Simulation summary

At the r2SCAN meta-GGA level, Ca₃LaIn₄ (P4/mmm) shows a mean Bader atomic volume of calcium of 15.5 Å^3, a mean Bader atomic volume of lanthanum of 26.6 Å^3 and a mean Bader atomic volume of indium of 39.6 Å^3.